DFT results

bulk InP (F-43m) in which 1.56% of the phosphorus sites are occupied by carbon (impurity density 3.1×10²⁰ cm⁻³), periodically repeated neutral impurity, at the pure host's r2SCAN+rVV10 lattice constants, SOC not included | LAK on r2SCAN geometries (remark: the same calculation in HSE06 missed its lab check) | calculated ΔEg (undoped host, same hole density, jellium background): 0.005 eV | absorption-edge blueshift for the pristine host with as many holes and a uniform compensating background: 0.213 eV | conductivity effective mass of the undoped host with an equal hole concentration in jellium: 0.539 mₑ | unscreened ħω_p (undoped host, same hole concentration in jellium): 0.886 eV
Si (Fd-3m) with Ga on 0.781% of the Si sites (3.9×10²⁰ cm⁻³), periodic array of neutral dopants, at the undoped r2SCAN lattice, no spin-orbit coupling | TASK on r2SCAN geometries (remark: the same calculation in HSE06 missed its lab check) | calculated ΔEg (undoped host, same hole density, jellium background): 0.009 eV | conductivity effective mass of the undoped host with an equal hole concentration in jellium: 0.314 mₑ | unscreened ħω_p (undoped host, same hole concentration in jellium): 1.30 eV
InGaZnO₄ (R3m) doped with aluminum to 7.7×10²⁰ atoms/cm³ (6.25% of the zinc sites), non-SOC calculation, crystal with distinct Ga and Zn layers, ordered array of charge-neutral dopants, undoped lattice constants from r2SCAN | LAK on r2SCAN geometries (remark: the same calculation in HSE06 missed its lab check) | calculated carrier-induced bandgap shift at matched electron density (undoped host, uniform neutralising background): 0.010 eV | absorption-edge blueshift for the pristine host with as many added electrons and a uniform compensating background: 0.990 eV | electron optical effective mass (undoped host, same electron concentration, jellium background): 0.393 mₑ | bare plasma energy of the jellium-doped host at the same electron density: 1.64 eV
Si₃Ge (P-4m2) at a substitutional Ga doping level of 1.5×10²¹/cm³ (4.17% of Si positions), ordered alloy, periodic array of neutral dopants, site beside 2 Si and 2 Ge, at the undoped r2SCAN lattice, site symmetry mm2, no spin-orbit coupling | TASK on r2SCAN geometries (remark: the same calculation in HSE06 missed its lab check; another form is close in energy, and other methods may prefer it) | calculated ΔEg (undoped host, same hole density, jellium background): 0.034 eV | conductivity effective mass of the undoped host with an equal hole concentration in jellium: 0.345 mₑ | unscreened ħω_p (undoped host, same hole concentration in jellium): 2.45 eV
diamond-structure Si (Fd-3m) in which Te replaces 1.85% of the atoms (N_Te = 9.2×10²⁰ cm⁻³), periodic charge-neutral doping, pristine r2SCAN lattice constants, SOC not included | r²SCAN (remark: the same calculation in HSE06 missed its lab check) | calculated carrier-induced bandgap shift at matched electron density (undoped host, uniform neutralising background): -0.019 eV | electron optical effective mass (undoped host, same electron concentration, jellium background): 0.369 mₑ | bare plasma energy of the jellium-doped host at the same electron density: 2.62 eV
diamond-structure Ge (Fd-3m) in which P replaces 0.781% of the atoms (N_P = 3.4×10²⁰ cm⁻³), neutral dopants arranged periodically, fixed undoped r2SCAN cell, without spin-orbit interaction, Ec evaluated at L | r²SCAN (remark: the same calculation in HSE06 missed its lab check; the band edge that is followed isn't the host's outermost in this method) | calculated carrier-induced bandgap shift at matched electron density (undoped host, uniform neutralising background): -0.003 eV
bulk InAs (F-43m) in which 1.56% of the indium sites are occupied by tin (impurity density 2.8×10²⁰ cm⁻³), periodically repeated neutral impurity, at the pure host's r2SCAN+rVV10 lattice constants, SOC not included | r²SCAN (remark: the same calculation in HSE06 missed its lab check) | calculated carrier-induced bandgap shift at matched electron density (undoped host, uniform neutralising background): -0.004 eV
Si3Ge (P-4m2) with Al on 1.04% of the Si sites (3.8×10²⁰ cm⁻³), ordered alloy, periodic array of neutral dopants, site beside 2 Si and 2 Ge, at the undoped r2SCAN lattice, site symmetry mm2, no spin-orbit coupling | TASK on r2SCAN geometries (remark: the same calculation in HSE06 missed its lab check; another form is close in energy, and other methods may prefer it) | calculated ΔEg (undoped host, same hole density, jellium background): 0.008 eV | conductivity effective mass of the undoped host with an equal hole concentration in jellium: 0.295 mₑ | unscreened ħω_p (undoped host, same hole concentration in jellium): 1.33 eV
bulk GaN (P63mc) in which oxygen occupies 2.78% of the nitrogen positions (impurity density 1.2×10²¹ cm⁻³), periodic charge-neutral doping, pristine r2SCAN lattice constants, SOC not included | LAK on r2SCAN geometries (remark: the same calculation in HSE06 missed its lab check) | calculated carrier-induced bandgap shift at matched electron density (undoped host, uniform neutralising background): -0.022 eV | absorption-edge blueshift for the pristine host with as many added electrons and a uniform compensating background: 1.471 eV | electron optical effective mass (undoped host, same electron concentration, jellium background): 0.459 mₑ | bare plasma energy of the jellium-doped host at the same electron density: 1.91 eV
4H polytype of SiC (P6₃mc) with arsenic substituted for 6.25% of its silicon atoms (3.0×10²¹ dopants per cm³), neutral dopant in a periodic supercell, quasi-cubic site with 4 C neighbors, undoped r2SCAN lattice parameters, 3m site symmetry, without SOC | TASK on r2SCAN geometries (remark: the same calculation in HSE06 missed its lab check; another form is close in energy, and other methods may prefer it) | calculated carrier-induced bandgap shift at matched electron density (undoped host, uniform neutralising background): -0.077 eV | electron optical effective mass (undoped host, same electron concentration, jellium background): 0.489 mₑ | bare plasma energy of the jellium-doped host at the same electron density: 2.92 eV
In2O3 (Ia-3) with Ge on 3.12% of the In sites (9.5×10²⁰ cm⁻³), periodic array of neutral dopants, site beside 6 O, at the undoped r2SCAN lattice, site symmetry -3, no spin-orbit coupling | r²SCAN (remark: the same calculation in HSE06 missed its lab check; another form is close in energy, and other methods may prefer it) | calculated carrier-induced bandgap shift at matched electron density (undoped host, uniform neutralising background): -0.020 eV | absorption-edge blueshift for the pristine host with as many added electrons and a uniform compensating background: 1.206 eV | electron optical effective mass (undoped host, same electron concentration, jellium background): 0.388 mₑ | bare plasma energy of the jellium-doped host at the same electron density: 1.84 eV
InGaZnO₄ (R3m) doped with germanium to 7.7×10²⁰ atoms/cm³ (6.25% of the zinc sites), non-SOC calculation, crystal with distinct Ga and Zn layers, ordered array of charge-neutral dopants, undoped lattice constants from r2SCAN | r²SCAN (remark: the same calculation in HSE06 missed its lab check) | calculated carrier-induced bandgap shift at matched electron density (undoped host, uniform neutralising background): 0.000 eV | absorption-edge blueshift for the pristine host with as many added electrons and a uniform compensating background: 1.447 eV | electron optical effective mass (undoped host, same electron concentration, jellium background): 0.497 mₑ | bare plasma energy of the jellium-doped host at the same electron density: 2.06 eV